Simulation summary

* a-InGaO (In:Ga = 1:2), Ga atom (with a share of the trapped electrons; neighbours O at 1.89, 1.95 and 2.01 Å; nearest metal In at 2.78 Å; 1.53 Å from the defect) at an O vacancy (charge 0; the missing O was bonded to 3 Ga; nearest metals Ga at 1.5 Å, In at 2.2 Å, Ga at 2.8 Å, Ga at 2.9 Å and Ga at 3.4 Å): r²SCAN ΔSCF (remark: not checked against measurements; a learned potential made the glass) ΔBE(Ga 2p) relative to the Ga mean in the defect-free film -0.66 eV